Relaxed structures from a DFT study of hexafluoroacetylacetone (enol) adsorbed on fluorinated bixbyite In2O3(111), with 3.4 bridging F per nm²

They can include metastable forms and reference structures, such as a clean host or a free molecule. Learned potentials proposed many of the starting structures, and made any amorphous part.

A slab (C5F18H2In48O68), relaxed in r2SCAN+rVV10 with the first 43 atoms held:
141
Lattice="14.3236 0 0 -7.1618 12.4046 0 0 0 30" pbc="T T F"
F 4.151 0.143 5.001
F 12.12 3.526 5
F 5.206 8.733 5
F -0.077 6.39 5.285
F 1.662 9.144 5.285
F -1.592 9.274 5.285
O 3.451 6.006 5.653
O -3.689 6.41 5.653
O 0.231 12.391 5.653
O 8.844 3.03 5.839
O 5.36 3.228 5.839
O 7.274 6.145 5.839
O 10.521 0.148 5.889
O 2.026 3.216 5.889
O 8.93 9.039 5.889
In -1.907 5.341 6.19
In 3.485 8.084 6.189
In -1.586 11.382 6.19
In 3.672 1.929 6.34
In 7.034 1.99 6.258
In 10.812 2.217 6.339
In 9.079 5.097 6.258
In 5.365 5.315 6.258
In 6.994 8.256 6.339
In -0.003 8.269 6.433
In 1.715 5.209 6.535
In -3.512 8.311 6.535
In 1.789 11.287 6.535
In 0.351 2.24 6.654
In -5.401 10.977 6.654
In 5.042 11.591 6.654
O 1.878 0.639 6.799
O 12.827 1.309 6.797
O 6.772 10.455 6.797
O -0.246 4.362 7.107
O 3.502 10.012 7.106
O -3.265 10.432 7.107
O 5.278 0.785 7.202
O 11.001 4.179 7.202
O 5.2 7.438 7.201
O -1.668 7.31 7.318
O 1.661 7.307 7.317
O -0.001 10.191 7.318
O 7.321 2.267 8.335
O 5.494 4.968 8.341
O 8.743 5.238 8.368
O 10.531 1.855 8.537
O 3.491 2.363 8.521
O 7.468 8.202 8.582
O 1.955 4.878 8.689
O -3.915 8.261 8.732
O 1.95 11.629 8.7
O 0.294 2.012 8.818
O -5.564 11.146 8.806
O 5.244 11.651 8.82
In 2.069 0.874 9.132
In 12.531 1.352 9.125
In 6.88 10.192 9.133
In 5.426 1.31 9.205
In 10.491 4.062 9.224
In 5.591 7.075 9.211
In 0.017 4.13 9.284
In -3.568 10.345 9.274
In 3.556 10.331 9.297
In 8.743 1.181 9.444
In 7.185 4.154 9.399
In 3.843 4.232 9.456
In 1.796 6.924 9.456
In -2.044 7.388 9.483
In 0.235 10.463 9.489
In 8.921 6.988 9.603
O -0.278 6.232 9.769
O 1.877 9.027 9.791
O -1.633 9.518 9.825
O 3.909 0 9.896
O -1.926 3.394 9.896
O 5.173 9.052 9.912
O 6.862 0.032 10.11
O 3.78 6.426 10.107
O 10.834 5.935 10.217
O 5.616 3.065 10.383
O 8.893 3.353 10.45
O 7.026 6.069 10.454
O 7.16 10.513 11.25
O 12.653 0.939 11.257
O 1.665 0.974 11.271
O 9.103 0.766 11.435
O 0.298 3.876 11.434
O -3.982 10.274 11.368
O 3.332 4.075 11.451
O 3.602 10.664 11.493
O 9.064 7.377 11.731
O 1.52 6.968 11.787
O -1.779 7.577 11.797
O 0.321 10.166 11.853
In -1.676 3.007 12.047
In -0.254 5.958 11.961
In 2.083 9.091 11.98
In 0.004 0.009 12.13
In 5.332 9.458 12.07
In -1.929 9.629 12.068
In -3.677 12.364 12.058
In 3.474 6.053 12.3
In 0.112 12.317 12.305
In 10.847 0.154 12.43
In 1.904 2.911 12.415
In -3.472 6.406 12.414
In 8.751 9.365 12.415
In 8.913 2.715 12.455
In 5.229 3.159 12.461
In 7.114 6.398 12.546
O -1.894 4.968 12.72
O 3.787 8.143 12.724
O -1.848 11.584 12.741
O 6.98 1.99 12.845
O 5.384 5.239 12.88
O 3.657 1.842 13.002
O 10.9 2.218 12.958
O 6.899 8.45 12.993
O 8.627 4.758 13.134
F 0.031 1.882 13.295
F -5.568 11.436 13.305
F 5.491 11.517 13.301
F -3.648 8.837 13.456
F 2.052 4.774 13.574
F 1.954 11.914 13.629
C 8.844 5.242 14.433
C 10.229 5.83 14.59
O 7.849 6.231 14.643
H 11.023 5.093 14.699
F -1.643 7.218 14.83
F 9.258 3.008 15.162
H 8.279 6.991 15.182
F 7.247 3.773 15.418
C -3.961 6.993 15.416
C 8.534 4.119 15.453
C -2.53 7.38 15.848
O 9.443 7.715 15.815
F -2.452 8.633 16.259
F 8.841 4.493 16.695
F -2.132 6.574 16.843

A slab (C5F18H2In48O68), relaxed in r2SCAN+rVV10 with the first 43 atoms held:
141
Lattice="14.3236 0 0 -7.1618 12.4046 0 0 0 30" pbc="T T F"
F 4.151 0.143 5.001
F 12.12 3.526 5
F 5.206 8.733 5
F -0.077 6.39 5.285
F 1.662 9.144 5.285
F -1.592 9.274 5.285
O 3.451 6.006 5.653
O -3.689 6.41 5.653
O 0.231 12.391 5.653
O 8.844 3.03 5.839
O 5.36 3.228 5.839
O 7.274 6.145 5.839
O 10.521 0.148 5.889
O 2.026 3.216 5.889
O 8.93 9.039 5.889
In -1.907 5.341 6.19
In 3.485 8.084 6.189
In -1.586 11.382 6.19
In 3.672 1.929 6.34
In 7.034 1.99 6.258
In 10.812 2.217 6.339
In 9.079 5.097 6.258
In 5.365 5.315 6.258
In 6.994 8.256 6.339
In -0.003 8.269 6.433
In 1.715 5.209 6.535
In -3.512 8.311 6.535
In 1.789 11.287 6.535
In 0.351 2.24 6.654
In -5.401 10.977 6.654
In 5.042 11.591 6.654
O 1.878 0.639 6.799
O 12.827 1.309 6.797
O 6.772 10.455 6.797
O -0.246 4.362 7.107
O 3.502 10.012 7.106
O -3.265 10.432 7.107
O 5.278 0.785 7.202
O 11.001 4.179 7.202
O 5.2 7.438 7.201
O -1.668 7.31 7.318
O 1.661 7.307 7.317
O -0.001 10.191 7.318
O 7.326 2.262 8.334
O 5.495 4.969 8.341
O 8.743 5.235 8.362
O 10.532 1.853 8.541
O 3.489 2.365 8.519
O 7.466 8.203 8.578
O 1.952 4.878 8.694
O -3.914 8.267 8.726
O 1.949 11.628 8.704
O 0.292 2.016 8.819
O -5.567 11.149 8.806
O 5.244 11.651 8.822
In 2.066 0.877 9.133
In 12.532 1.351 9.133
In 6.881 10.193 9.14
In 5.426 1.306 9.202
In 10.491 4.053 9.221
In 5.596 7.074 9.212
In 0.011 4.13 9.29
In -3.571 10.349 9.274
In 3.556 10.329 9.296
In 7.188 4.15 9.391
In 8.744 1.179 9.452
In 3.843 4.231 9.453
In 1.799 6.921 9.461
In -2.041 7.396 9.478
In 0.234 10.461 9.494
In 8.925 6.993 9.585
O -0.281 6.235 9.771
O 1.876 9.022 9.791
O -1.637 9.518 9.829
O 3.905 0.004 9.894
O -1.927 3.391 9.91
O 5.173 9.049 9.909
O 6.861 0.032 10.111
O 3.787 6.424 10.112
O 10.843 5.933 10.184
O 5.615 3.061 10.373
O 7.041 6.061 10.448
O 8.892 3.358 10.456
O 12.652 0.937 11.262
O 1.659 0.98 11.272
O 7.161 10.507 11.259
O 9.094 0.776 11.445
O -3.99 10.285 11.362
O 0.293 3.885 11.451
O 3.341 4.077 11.453
O 3.598 10.655 11.493
O 9.091 7.399 11.703
O 1.523 6.957 11.792
O -1.787 7.578 11.817
O 0.317 10.164 11.852
In -0.266 5.966 11.958
In 2.078 9.085 11.982
In 0 0.006 12.134
In -1.684 3.006 12.07
In 5.334 9.445 12.067
In -1.945 9.635 12.076
In -3.685 12.365 12.056
In 3.498 6.052 12.306
In 0.114 12.324 12.307
In 10.839 0.142 12.43
In 1.903 2.916 12.42
In 5.221 3.146 12.444
In -3.479 6.358 12.366
In 8.762 9.364 12.441
In 8.921 2.74 12.473
In 7.193 6.352 12.531
O -1.911 4.976 12.727
O 3.785 8.138 12.728
O -1.846 11.6 12.734
O 6.987 2.017 12.854
O 5.431 5.219 12.878
O 6.903 8.404 12.948
O 3.651 1.84 13.004
O 10.896 2.193 12.96
O 8.896 4.847 13.099
F 0.028 1.884 13.298
F -5.571 11.441 13.311
F 5.487 11.501 13.299
F -3.628 8.917 13.477
F 2.106 4.769 13.593
F 1.942 11.898 13.627
C 9.139 5.373 14.433
O 10.14 6.304 14.369
C 7.845 5.973 14.931
H 9.57 7.588 14.969
F 8.845 3.088 15.123
H 7.006 5.317 15.13
F 10.864 3.895 15.195
O 8.771 8.127 15.331
C 9.591 4.212 15.366
C 7.789 7.266 15.364
F 5.43 7.188 15.523
F 6.372 9.132 15.73
C 6.513 7.831 15.976
F 9.406 4.53 16.649
F 6.56 7.669 17.31

A slab (C5F18H2In48O68), relaxed in r2SCAN+rVV10 with the first 43 atoms held:
141
Lattice="14.3236 0 0 -7.1618 12.4046 0 0 0 30" pbc="T T F"
F 4.151 0.143 5.001
F 12.12 3.526 5
F 5.206 8.733 5
F -0.077 6.39 5.285
F 1.662 9.144 5.285
F -1.592 9.274 5.285
O 3.451 6.006 5.653
O -3.689 6.41 5.653
O 0.231 12.391 5.653
O 8.844 3.03 5.839
O 5.36 3.228 5.839
O 7.274 6.145 5.839
O 10.521 0.148 5.889
O 2.026 3.216 5.889
O 8.93 9.039 5.889
In -1.907 5.341 6.19
In 3.485 8.084 6.189
In -1.586 11.382 6.19
In 3.672 1.929 6.34
In 7.034 1.99 6.258
In 10.812 2.217 6.339
In 9.079 5.097 6.258
In 5.365 5.315 6.258
In 6.994 8.256 6.339
In -0.003 8.269 6.433
In 1.715 5.209 6.535
In -3.512 8.311 6.535
In 1.789 11.287 6.535
In 0.351 2.24 6.654
In -5.401 10.977 6.654
In 5.042 11.591 6.654
O 1.878 0.639 6.799
O 12.827 1.309 6.797
O 6.772 10.455 6.797
O -0.246 4.362 7.107
O 3.502 10.012 7.106
O -3.265 10.432 7.107
O 5.278 0.785 7.202
O 11.001 4.179 7.202
O 5.2 7.438 7.201
O -1.668 7.31 7.318
O 1.661 7.307 7.317
O -0.001 10.191 7.318
O 7.339 2.215 8.339
O 5.444 4.943 8.319
O 8.719 5.192 8.328
O 3.475 2.334 8.526
O 7.444 8.206 8.523
O 10.554 1.847 8.564
O 1.931 4.871 8.702
O -3.919 8.279 8.698
O 1.978 11.651 8.728
O 0.273 2.014 8.845
O -5.555 11.134 8.818
O 5.266 11.657 8.851
In 2.064 0.861 9.143
In 6.886 10.171 9.134
In 5.44 1.277 9.211
In 12.524 1.343 9.205
In 10.494 4.041 9.211
In 5.558 7.056 9.204
In 0 4.136 9.309
In 7.152 4.12 9.343
In -3.586 10.328 9.3
In 3.575 10.328 9.308
In 8.785 1.196 9.548
In 3.818 4.208 9.451
In 1.785 6.92 9.466
In 8.892 6.972 9.454
In -2.07 7.396 9.464
In 0.275 10.479 9.473
O -0.299 6.246 9.776
O 1.905 9.017 9.777
O -1.616 9.538 9.759
O 5.179 9.033 9.919
O -3.239 12.367 9.925
O -1.927 3.387 9.97
O 10.835 5.92 10.118
O 3.758 6.41 10.122
O 6.93 0.066 10.162
O 5.585 3.047 10.355
O 8.873 3.317 10.389
O 6.99 6.02 10.366
O 7.191 10.451 11.245
O 1.648 0.93 11.258
O 12.549 0.987 11.431
O 9.02 7.477 11.446
O 0.28 3.953 11.515
O 3.316 4.065 11.45
O -3.899 10.204 11.492
O 3.609 10.636 11.507
O 9.195 0.934 11.628
O 1.486 6.98 11.813
O -1.892 7.629 11.789
O 0.337 10.171 11.752
In -0.35 6.065 11.961
In 2.092 9.09 11.978
In -1.791 9.682 11.951
In -1.632 3.094 12.117
In 5.369 9.364 12.087
In -3.686 12.332 12.09
In 7.142 12.362 12.127
In 3.488 6.046 12.319
In 10.628 6.341 12.306
In 0.139 12.382 12.339
In 5.173 3.166 12.432
In 7.247 6.29 12.448
In 8.739 9.289 12.429
In 1.9 2.911 12.451
In 8.78 3.004 12.467
In 10.8 0.018 12.605
O -2.007 5.092 12.735
O 3.78 8.122 12.74
O -1.802 11.601 12.749
O 6.937 2.078 12.818
O 8.911 5.072 12.865
O 5.442 5.23 12.859
O 3.637 1.819 12.999
O 6.925 8.294 13.004
F 0.135 1.836 13.235
O 10.814 2.687 13.198
F 5.618 11.256 13.28
F -5.561 11.392 13.297
F 2.192 4.77 13.622
F -4.131 8.127 13.619
F 1.775 11.612 13.571
O 11.327 0.833 14.445
C 11.15 2.197 14.5
F 8.789 2.072 14.872
C 12.359 2.919 15.018
H -1.977 3.999 14.999
H 12.672 0.573 15.36
C 9.957 2.513 15.437
C -0.95 2.265 15.62
F 1.39 2.582 15.565
F 9.804 3.826 15.64
O 13.483 0.962 15.795
F 0.162 4.327 15.952
C 0.256 3.008 16.161
F 10.083 1.909 16.609
F 0.395 2.801 17.474

A slab (C5F18H2In48O68), relaxed in r2SCAN+rVV10 with the first 43 atoms held:
141
Lattice="14.3236 0 0 -7.1618 12.4046 0 0 0 30" pbc="T T F"
F 4.151 0.143 5.001
F 12.12 3.526 5
F 5.206 8.733 5
F -0.077 6.39 5.285
F 1.662 9.144 5.285
F -1.592 9.274 5.285
O 3.451 6.006 5.653
O -3.689 6.41 5.653
O 0.231 12.391 5.653
O 8.844 3.03 5.839
O 5.36 3.228 5.839
O 7.274 6.145 5.839
O 10.521 0.148 5.889
O 2.026 3.216 5.889
O 8.93 9.039 5.889
In -1.907 5.341 6.19
In 3.485 8.084 6.189
In -1.586 11.382 6.19
In 3.672 1.929 6.34
In 7.034 1.99 6.258
In 10.812 2.217 6.339
In 9.079 5.097 6.258
In 5.365 5.315 6.258
In 6.994 8.256 6.339
In -0.003 8.269 6.433
In 1.715 5.209 6.535
In -3.512 8.311 6.535
In 1.789 11.287 6.535
In 0.351 2.24 6.654
In -5.401 10.977 6.654
In 5.042 11.591 6.654
O 1.878 0.639 6.799
O 12.827 1.309 6.797
O 6.772 10.455 6.797
O -0.246 4.362 7.107
O 3.502 10.012 7.106
O -3.265 10.432 7.107
O 5.278 0.785 7.202
O 11.001 4.179 7.202
O 5.2 7.438 7.201
O -1.668 7.31 7.318
O 1.661 7.307 7.317
O -0.001 10.191 7.318
O 7.265 2.268 8.342
O 5.403 4.934 8.346
O 8.707 5.213 8.32
O 10.519 1.842 8.509
O 7.458 8.223 8.525
O 3.479 2.353 8.584
O 1.942 4.867 8.736
O -3.894 8.286 8.704
O 1.96 11.653 8.697
O 0.288 2.003 8.834
O -5.554 11.152 8.84
O 5.258 11.641 8.815
In 12.511 1.35 9.121
In 6.883 10.186 9.136
In 2.052 0.885 9.193
In 5.396 1.311 9.218
In 10.469 4.057 9.199
In 5.583 7.063 9.195
In -0.029 4.143 9.29
In -3.57 10.323 9.298
In 3.576 10.341 9.296
In 7.132 4.153 9.362
In 8.734 1.213 9.45
In 1.765 6.927 9.476
In 8.916 6.987 9.454
In -2.034 7.377 9.49
In 0.272 10.499 9.466
In 3.787 4.211 9.59
O -0.284 6.235 9.825
O 1.907 9.036 9.76
O -1.597 9.521 9.787
O 12.358 3.384 9.884
O 5.189 9.032 9.935
O -3.276 12.371 9.948
O 6.854 0.066 10.112
O 10.837 5.939 10.115
O 3.784 6.394 10.117
O 5.526 3.091 10.437
O 8.858 3.337 10.368
O 7.017 6.049 10.368
O 12.608 0.929 11.23
O 7.189 10.515 11.262
O 9.117 0.842 11.437
O 1.739 1.045 11.417
O 0.2 3.851 11.402
O 9.052 7.494 11.458
O -3.876 10.168 11.493
O 3.632 10.682 11.479
O 3.303 4.129 11.771
O 1.567 7.02 11.754
O 0.391 10.233 11.79
O -1.806 7.598 11.856
In 2.124 9.131 11.952
In -1.727 9.649 11.975
In -0.015 0.033 12.105
In -1.759 3.048 12.054
In -0.249 5.966 12.084
In 5.392 9.466 12.095
In -3.685 12.245 12.085
In 7.323 0.029 12.306
In 3.608 6.212 12.253
In -3.632 6.348 12.316
In 10.826 0.183 12.417
In 8.989 2.976 12.449
In 7.363 6.36 12.441
In 8.76 9.31 12.445
In 5.388 3.33 12.532
In 1.684 3.063 12.619
O -2.027 5.028 12.709
O -1.774 11.588 12.705
O 7.105 2.144 12.847
O 5.526 5.411 12.846
O 3.819 8.228 12.781
O 8.992 5.071 12.863
O 10.877 2.237 13.003
O 6.948 8.368 13.006
O 3.987 1.663 13.13
F -0.233 1.835 13.277
F -5.554 11.419 13.294
F 5.508 11.493 13.285
F 1.06 5.054 13.569
F -4.116 8.149 13.63
F 1.944 11.898 13.608
C 3.798 2.055 14.462
C 2.362 2.49 14.719
O 4.712 3.119 14.667
H 1.687 1.667 14.946
F -3.625 12.193 15.113
H 4.213 3.864 15.166
F 5.529 0.636 15.292
C 4.233 0.91 15.405
F -0.21 3.309 15.534
C 2.165 3.655 15.551
O 3.016 4.515 15.789
C 0.797 3.832 16.243
F 0.532 5.107 16.491
F 3.979 1.228 16.679
F 0.851 3.174 17.418

A slab (C5F18H2In48O68), relaxed in r2SCAN+rVV10 with the first 43 atoms held:
141
Lattice="14.3236 0 0 -7.1618 12.4046 0 0 0 30" pbc="T T F"
F 4.151 0.143 5.001
F 12.12 3.526 5
F 5.206 8.733 5
F -0.077 6.39 5.285
F 1.662 9.144 5.285
F -1.592 9.274 5.285
O 3.451 6.006 5.653
O -3.689 6.41 5.653
O 0.231 12.391 5.653
O 8.844 3.03 5.839
O 5.36 3.228 5.839
O 7.274 6.145 5.839
O 10.521 0.148 5.889
O 2.026 3.216 5.889
O 8.93 9.039 5.889
In -1.907 5.341 6.19
In 3.485 8.084 6.189
In -1.586 11.382 6.19
In 3.672 1.929 6.34
In 7.034 1.99 6.258
In 10.812 2.217 6.339
In 9.079 5.097 6.258
In 5.365 5.315 6.258
In 6.994 8.256 6.339
In -0.003 8.269 6.433
In 1.715 5.209 6.535
In -3.512 8.311 6.535
In 1.789 11.287 6.535
In 0.351 2.24 6.654
In -5.401 10.977 6.654
In 5.042 11.591 6.654
O 1.878 0.639 6.799
O 12.827 1.309 6.797
O 6.772 10.455 6.797
O -0.246 4.362 7.107
O 3.502 10.012 7.106
O -3.265 10.432 7.107
O 5.278 0.785 7.202
O 11.001 4.179 7.202
O 5.2 7.438 7.201
O -1.668 7.31 7.318
O 1.661 7.307 7.317
O -0.001 10.191 7.318
O 7.308 2.261 8.317
O 5.448 4.945 8.325
O 8.708 5.214 8.317
O 10.565 1.846 8.516
O 3.482 2.335 8.534
O 7.44 8.225 8.529
O 1.932 4.871 8.705
O -3.905 8.3 8.71
O 1.962 11.638 8.707
O 0.293 2.024 8.828
O -5.544 11.126 8.846
O 5.254 11.645 8.841
In 2.055 0.862 9.124
In 12.543 1.35 9.145
In 5.416 1.301 9.201
In 10.499 4.05 9.2
In 5.56 7.068 9.206
In 6.88 10.185 9.16
In -0.001 4.143 9.317
In -3.55 10.318 9.346
In 3.555 10.328 9.335
In 8.768 1.217 9.413
In 7.161 4.145 9.365
In 8.894 6.989 9.445
In 3.822 4.22 9.453
In 1.779 6.919 9.482
In -2.068 7.401 9.488
In 0.255 10.493 9.479
O -0.306 6.243 9.785
O 1.876 9.02 9.822
O -1.923 3.387 9.93
O 5.176 9.042 9.936
O -1.599 9.539 9.873
O -3.258 12.368 9.939
O 6.885 0.086 10.118
O 10.812 5.925 10.097
O 3.767 6.414 10.123
O 5.606 3.046 10.372
O 8.887 3.332 10.363
O 6.994 6.041 10.375
O 1.629 0.98 11.26
O 12.656 0.959 11.29
O 7.173 10.47 11.307
O 9.232 0.877 11.393
O 3.338 4.053 11.448
O 9.024 7.514 11.432
O 0.26 3.936 11.535
O -3.813 10.225 11.606
O 3.605 10.644 11.551
O 1.491 6.923 11.793
O -1.947 7.569 11.768
O 0.377 10.325 11.764
In -0.382 6.038 11.985
In 2.03 9.051 12.034
In -3.768 12.349 12.044
In -1.698 3.054 12.098
In 5.336 9.379 12.101
In 7.477 0.079 12.233
In -1.677 9.601 12.163
In 7.145 12.4 12.153
In 3.508 6.032 12.32
In 10.614 6.303 12.287
In 10.884 0.18 12.443
In 1.903 2.922 12.441
In 9.002 2.974 12.442
In 5.245 3.153 12.442
In 7.274 6.293 12.454
In 8.751 9.289 12.469
O -2.056 5.026 12.728
O 7.096 2.122 12.847
O 3.76 8.114 12.752
O -1.707 11.84 12.762
O 8.939 5.047 12.852
O 5.472 5.221 12.864
O 3.672 1.798 12.984
O 10.909 2.249 13.031
O 6.909 8.308 13.011
F 0.074 1.869 13.326
F -5.562 11.455 13.305
F 5.506 11.522 13.34
F 1.959 11.992 13.638
F 2.348 4.663 13.684
F -4.333 7.895 13.717
H -1.823 11.789 13.722
O -0.175 8.648 13.759
O -2.628 9.929 14.208
F 0.149 5.855 14.574
C -0.512 8.071 14.832
F 1.727 7.295 15.01
C -2.656 9.155 15.193
C 0.464 6.98 15.288
F -4.902 9.881 15.534
C -1.678 8.229 15.565
C -3.848 9.34 16.151
H -1.831 7.631 16.45
F 0.371 6.665 16.574
F -4.226 8.191 16.715
F -3.482 10.183 17.137

A slab (C5F18H2In48O68), relaxed in r2SCAN+rVV10 with the first 43 atoms held:
141
Lattice="14.3236 0 0 -7.1618 12.4046 0 0 0 30" pbc="T T F"
F 4.151 0.143 5.001
F 12.12 3.526 5
F 5.206 8.733 5
F -0.077 6.39 5.285
F 1.662 9.144 5.285
F -1.592 9.274 5.285
O 3.451 6.006 5.653
O -3.689 6.41 5.653
O 0.231 12.391 5.653
O 8.844 3.03 5.839
O 5.36 3.228 5.839
O 7.274 6.145 5.839
O 10.521 0.148 5.889
O 2.026 3.216 5.889
O 8.93 9.039 5.889
In -1.907 5.341 6.19
In 3.485 8.084 6.189
In -1.586 11.382 6.19
In 3.672 1.929 6.34
In 7.034 1.99 6.258
In 10.812 2.217 6.339
In 9.079 5.097 6.258
In 5.365 5.315 6.258
In 6.994 8.256 6.339
In -0.003 8.269 6.433
In 1.715 5.209 6.535
In -3.512 8.311 6.535
In 1.789 11.287 6.535
In 0.351 2.24 6.654
In -5.401 10.977 6.654
In 5.042 11.591 6.654
O 1.878 0.639 6.799
O 12.827 1.309 6.797
O 6.772 10.455 6.797
O -0.246 4.362 7.107
O 3.502 10.012 7.106
O -3.265 10.432 7.107
O 5.278 0.785 7.202
O 11.001 4.179 7.202
O 5.2 7.438 7.201
O -1.668 7.31 7.318
O 1.661 7.307 7.317
O -0.001 10.191 7.318
O 7.313 2.247 8.325
O 5.45 4.935 8.317
O 8.708 5.199 8.318
O 10.557 1.849 8.534
O 3.476 2.331 8.529
O 7.438 8.228 8.516
O 1.921 4.874 8.71
O -3.902 8.285 8.707
O 1.973 11.644 8.706
O 0.294 2.042 8.846
O -5.554 11.133 8.841
O 5.257 11.648 8.827
In 12.545 1.351 9.124
In 6.879 10.189 9.144
In 2.058 0.868 9.161
In 5.418 1.282 9.207
In 10.484 4.041 9.201
In 5.563 7.069 9.199
In -0.003 4.173 9.346
In -3.565 10.321 9.335
In 3.57 10.334 9.316
In 7.149 4.13 9.365
In 3.82 4.21 9.444
In 8.881 6.986 9.413
In 8.754 1.201 9.453
In 1.782 6.914 9.487
In -2.057 7.381 9.479
In 0.277 10.487 9.482
O 1.904 9.02 9.785
O -1.592 9.521 9.823
O -1.925 3.4 9.939
O -0.304 6.252 9.873
O 5.185 9.047 9.929
O -3.262 12.368 9.937
O 6.882 0.057 10.124
O 10.803 5.92 10.118
O 3.783 6.402 10.096
O 5.591 3.038 10.376
O 8.879 3.333 10.372
O 6.99 6.032 10.362
O 12.656 0.921 11.26
O 1.666 0.978 11.307
O 7.161 10.482 11.29
O 9.14 0.866 11.449
O 3.3 4.059 11.431
O 8.944 7.558 11.393
O 3.619 10.663 11.535
O 0.21 3.991 11.605
O -3.864 10.206 11.551
O 1.577 6.934 11.767
O -1.972 7.57 11.765
O 0.417 10.235 11.794
In -1.652 2.968 12.044
In 2.12 9.055 11.985
In -1.696 9.639 12.034
In 5.362 9.408 12.098
In -3.633 12.337 12.102
In -0.318 6.153 12.163
In 10.513 6.438 12.234
In -7.154 12.394 12.153
In 7.342 0.023 12.32
In 3.555 6.042 12.286
In 10.837 0.188 12.441
In 8.966 2.967 12.442
In 7.243 6.311 12.441
In 8.721 9.338 12.443
In 1.9 2.937 12.47
In 5.232 3.154 12.454
O 3.833 8.112 12.727
O -2.243 5.008 12.762
O 8.934 5.086 12.847
O -1.75 11.605 12.753
O 7.062 2.13 12.864
O 5.479 5.219 12.851
O 3.67 1.831 13.011
O 10.926 2.282 12.984
O 6.917 8.324 13.03
F 0.017 1.862 13.305
F -5.574 11.413 13.34
F 5.501 11.536 13.326
F -4.208 8.107 13.638
F 2.489 4.706 13.718
H -2.141 4.933 13.722
F 1.945 12.107 13.685
O -0.237 7.926 13.76
O -0.126 5.162 14.206
F 2.015 9.606 14.575
C 0.43 7.921 14.833
F -0.022 10.246 15.018
C 0.557 5.522 15.193
C 0.886 9.312 15.291
F 1.06 3.215 15.53
C 0.875 6.83 15.565
C 0.98 4.394 16.153
H 1.468 6.997 16.451
F 1.208 9.387 16.577
F 2.148 4.644 16.747
F 0.043 4.277 17.117
